{"compound": "ZrAl2Ge", "space_group": "I4/mmm", "method": "DFT-LDA", "DOS near E_F (about ±0.2 eV) [states/eV per atom]": 0.407, "average electron speed at the Fermi level [10⁵ m/s]": 5.108}
{"compound": "Hf2ScN", "space_group": "P63/mmc", "system": "under uniaxial strain of -1.2% in the [11-20] direction", "method": "PET-OMAD-S (machine-learned potential)", "energy relative to the unstrained structure [meV/atom]": 1.488, "σ (uniaxial, tension positive) [GPa]": -2.360}